Computed values

Formula; Symmetry; Method; Result
Rb2Ca2Si3O9; Pc; DFT-r2SCAN; "hydrostatic piezoelectric coefficient dh 2.0 pC/N; largest shear piezoelectric strain constant 10.7 pC/N; max. thickness-shear k² 3.9 %"
Li2SrTiO4; I-42m; DFT-r2SCAN; "hydrostatic piezoelectric coefficient dh 0.0 pC/N; largest shear piezoelectric strain constant 25.5 pC/N; max. thickness-shear k² 12.9 %"
Zr3GeO8; I-42m; DFT-r2SCAN; "hydrostatic piezoelectric coefficient dh 0.0 pC/N; largest shear piezoelectric strain constant 79.5 pC/N; max. thickness-shear k² 43.0 %"
NaLaTa2O7; I-4m2; DFT-r2SCAN; "hydrostatic piezoelectric coefficient dh 0.0 pC/N; largest shear piezoelectric strain constant 5.6 pC/N; max. thickness-shear k² 0.2 %"
Sr2H2IBr; P4mm; r2SCAN+rVV10; "hydrostatic piezoelectric coefficient dh 1.9 pC/N; algebraically smallest principal piezoelectric strain constant under a polar-axis field -2.7 pC/N; largest shear piezoelectric strain constant 5.2 pC/N; max. thickness-shear k² 0.2 %"
sodium orthovanadate; Pmn2_1; DFT-r2SCAN; "hydrostatic piezoelectric coefficient dh 3.5 pC/N; algebraically smallest principal piezoelectric strain constant under a polar-axis field -11.1 pC/N; largest shear piezoelectric strain constant 27.6 pC/N; max. thickness-shear k² 21.2 %"
Ce3GeO8; I-42m; DFT-r2SCAN; "hydrostatic piezoelectric coefficient dh 0.0 pC/N; largest shear piezoelectric strain constant 30.5 pC/N; max. thickness-shear k² 11.6 %"
Ba2BiVO6; Cmc2_1; DFT-r2SCAN; "hydrostatic piezoelectric coefficient dh 5.4 pC/N; algebraically smallest principal piezoelectric strain constant under a polar-axis field 0.5 pC/N; largest shear piezoelectric strain constant 13.7 pC/N; max. thickness-shear k² 3.6 %"